Calculated properties

According to r2SCAN+rVV10, orthorhombic ZrK2O3 (Pnma) has a density of 3.44 g/cm³, an energy above competing phases of 24 meV/atom and a cohesive energy of 5.44 eV/atom. When it is measured, the density is 3.3 g/cm³ (single crystal, X-ray density, X-ray diffraction). According to r2SCAN, rhombohedral MnSr7Ba24O32 (R3m) has a density of 5.69 g/cm³, an energy above competing phases of 49 meV/atom and a cohesive energy of 5.17 eV/atom. According to r2SCAN+U, tavorite-type NaFeSO4F has a density of 3.36 g/cm³ and an energy above competing phases of -15 meV/atom. At the r2SCAN level, monoclinic KCrUO9N (P21/c) shows a density of 3.82 g/cm³, an energy above competing phases of -26 meV/atom and a cohesive energy of 5.05 eV/atom. At the r2SCAN+rVV10 level, rhombohedral Zr3N2 (R-3c) shows a density of 6.97 g/cm³, an energy above competing phases of 30 meV/atom, a cohesive energy of 7.15 eV/atom and a states at Fermi level of 0.38 per eV per atom. According to LDA, La2Ir2Si (C2/c) has a density of 11.14 g/cm³, an energy above competing phases of 23 meV/atom and a states at Fermi level of 0.70 per eV per atom. At the r2SCAN level, TbIrSn (P-62m) shows a density of 12.31 g/cm³, an energy above competing phases of -69 meV/atom and a states at Fermi level of 0.76 per eV per atom. According to r2SCAN, BaTe3 (P-421m) has a density of 5.97 g/cm³, an energy above competing phases of 6 meV/atom and a cohesive energy of 3.27 eV/atom. According to r2SCAN, trigonal SnCo3Ti2 (P-3m1) has a density of 7.88 g/cm³, an energy above competing phases of -6 meV/atom, a cohesive energy of 4.86 eV/atom and a states at Fermi level of 0.26 per eV per atom. At the r2SCAN+rVV10 level, trigonal Ga2Mg2Te5 (P-3m1) shows a density of 5.14 g/cm³, an energy above competing phases of 26 meV/atom and a cohesive energy of 3.12 eV/atom. At the rev-vdW-DF2 level, trigonal Zr3NaTe6 (P-31m) shows a density of 5.61 g/cm³, an energy above competing phases of 6 meV/atom and a states at Fermi level of 0.41 per eV per atom. At the r2SCAN level, pyrochlore Ir2Bi2O7 shows a density of 11.00 g/cm³, an energy above competing phases of -10 meV/atom, a cohesive energy of 4.60 eV/atom and a states at Fermi level of 0.37 per eV per atom. At the r2SCAN level, triclinic FeSi15C8N32 (P1) shows a density of 2.31 g/cm³, an energy above competing phases of 122 meV/atom and a cohesive energy of 5.85 eV/atom. According to r2SCAN+rVV10, monoclinic MnAgP2S6 (C2) has a density of 3.36 g/cm³, an energy above competing phases of 9 meV/atom and a cohesive energy of 3.66 eV/atom. At the r2SCAN+rVV10 level, tetragonal Sn8MnMg7Cu16Te32 (I-42m) shows a density of 5.53 g/cm³, an energy above competing phases of 27 meV/atom and a cohesive energy of 3.31 eV/atom. At the r2SCAN+rVV10 level, rhombohedral Cd5SeS4 (R3m) shows a density of 4.98 g/cm³, an energy above competing phases of 7 meV/atom and a cohesive energy of 2.92 eV/atom. At the PBEsol level, hexagonal PbCuDy (P63mc) shows a density of 11.12 g/cm³, an energy above competing phases of 14 meV/atom and a states at Fermi level of 0.14 per eV per atom. At the r2SCAN level, UCo2Si2 (C2/m) shows a density of 9.49 g/cm³, a cohesive energy of 5.41 eV/atom and a states at Fermi level of 0.582 per eV per atom. According to r2SCAN, triclinic Al40Sc24O95S (P1) has a density of 3.84 g/cm³, an energy above competing phases of 44 meV/atom and a cohesive energy of 6.66 eV/atom. At the r2SCAN+rVV10 level, trigonal Be2MgAs2 (P-3m1) shows a density of 4.05 g/cm³, an energy above competing phases of -62 meV/atom and a cohesive energy of 3.59 eV/atom. At the r2SCAN+rVV10 level, rhombohedral GaPtBa2 (R3m) shows a density of 6.00 g/cm³, an energy above competing phases of 28 meV/atom, a cohesive energy of 4.08 eV/atom and a states at Fermi level of 0.80 per eV per atom. According to r2SCAN+rVV10, NiIn15Se16S8 (Cm) has a density of 4.25 g/cm³, an energy above competing phases of 119 meV/atom and a cohesive energy of 3.38 eV/atom. At the r2SCAN level, K4Sn3Se8 (Ccce) shows a density of 3.95 g/cm³, an energy above competing phases of -5 meV/atom and a cohesive energy of 3.16 eV/atom. In experiments on K4Sn3Se8 (orthorhombic), the density is 4.06 g/cm³ (directly measured density). According to r2SCAN+U, monoclinic WCoSmNaO6 (P21) has a density of 7.24 g/cm³ and an energy above competing phases of -9 meV/atom. According to r2SCAN, orthorhombic RuV5 (Cmmm) has a density of 7.49 g/cm³, an energy above competing phases of 1 meV/atom, a cohesive energy of 5.20 eV/atom and a states at Fermi level of 0.92 per eV per atom. According to r2SCAN+rVV10, rhombohedral Sb2Te3 (R-3m) (no spin) has a density of 6.33 g/cm³ and a cohesive energy of 2.75 eV/atom. In the lab, Sb2Te3 (R-3m) shows a cohesive energy of 2.53 eV per atom (heats of formation). In the lab, Sb2Te3 (tetradymite, R-3m) shows a density of 6.44 g/cm³. According to r2SCAN+rVV10, L12 AuAg3 has a density of 12.73 g/cm³, an energy above competing phases of -5 meV/atom, a cohesive energy of 3.39 eV/atom and a states at Fermi level of 0.24 per eV per atom. At the r2SCAN level, yavapaiite-type BaGeP2O8 shows a density of 4.24 g/cm³, an energy above competing phases of -39 meV/atom and a cohesive energy of 5.51 eV/atom. At the r2SCAN level, orthorhombic RhNi2Nd2 (Cmce) shows a density of 8.86 g/cm³, an energy above competing phases of 17 meV/atom and a states at Fermi level of 0.58 per eV per atom. At the r2SCAN level, tetragonal Zn9Cu2Ac (I41/amd) shows a density of 8.29 g/cm³, an energy above competing phases of -14 meV/atom, a cohesive energy of 2.31 eV/atom and a states at Fermi level of 0.22 per eV per atom. At the r2SCAN+rVV10 level, CuCd2GaTe4 (I-4) shows a density of 5.91 g/cm³, an energy above competing phases of 12 meV/atom and a cohesive energy of 2.89 eV/atom. According to r2SCAN+U+rVV10, monoclinic CuNa2F4 (P21/c) has a density of 3.75 g/cm³ and an energy above competing phases of -16 meV/atom.